First-principles data

## Ga3Al5Sb3As5 [Cm]
r²SCAN results
formation enthalpy: -0.41 eV atom⁻¹